First-principles data

compound, symmetry, theory, remark, result
Ba2Ac3As4 (barium actinium arsenide), "P-3m1, trigonal", r2SCAN meta-GGA, -, average volume per atom 39.7 Å³/atom
ClF3 (chlorine trifluoride), "Imm2, orthorhombic", HSE06 hybrid DFT, -, calculated energy band gap 4.26 eV
CuMnO6Te, "P1, triclinic", r²SCAN+U, -, max. atomic moment 2.58 μ_B; saturation magnetisation μ_0M_s 0.23 T
Rb2MnTe2 (rubidium manganese telluride), "Ibam, orthorhombic", HSE06 hybrid DFT, -, calculated smallest valence-to-conduction band separation at the same k-point 3.20 eV
Rb3FeF6 (rubidium iron fluoride), "Fm-3m, cubic", r²SCAN+U, the magnetic order is undecided, net magnetization 0.50 μ_B/atom
Sr2ReTcO6 (strontium rhenium technetium oxide), "R-3, rhombohedral", r2SCAN meta-GGA, -, ΔHf -2.38 eV atom⁻¹
PbHg2F6 (lead mercury fluoride), "I4/mmm, tetragonal", r²SCAN+rVV10, -, mass per unit volume 8.94 g cm⁻³; E_compound − E_competing phases 6 meV/atom; E_coh 3.06 eV atom⁻¹
HfBeBi, R-3m, r2SCAN meta-GGA, -, average volume per atom 21.6 Å³/atom
Na2NpF6 (sodium neptunium fluoride), "P321, trigonal", r²SCAN+rVV10, -, ΔHf -3.62 eV atom⁻¹
Cs2NaGaF6 (cesium sodium gallium fluoride), "Fm-3m, cubic", HSE06 hybrid DFT, -, ΔHf -2.92 eV atom⁻¹
BaSb2O6 (barium antimonate), "P6_3/mcm, hexagonal", HSE06 hybrid DFT, -, calculated smallest valence-to-conduction band separation at the same k-point 5.07 eV
C3ClSeTa3, "R-3m, rhombohedral", HSE06 hybrid DFT, -, calculated energy band gap 0.00 eV
Fe3V5O12 (iron vanadium oxide), "P1, triclinic", r²SCAN+U, -, average volume per atom 10.2 Å³/atom
BrORh, "Pmmn, orthorhombic", HSE06 hybrid DFT, -, calculated smallest valence-to-conduction band separation at the same k-point 1.65 eV
K2GdO3, P2/m, r2SCAN meta-GGA, -, ΔHf -2.30 eV atom⁻¹
BiAlCl6, P21, HSE06 hybrid DFT, -, calculated energy band gap 4.68 eV